Computed values

We ran PET-OMat-S (machine-learned potential) on tetragonal PbHfO2S (No. 123) (at p = 3 GPa) and found that its volume is 17.2 Å³ per atom.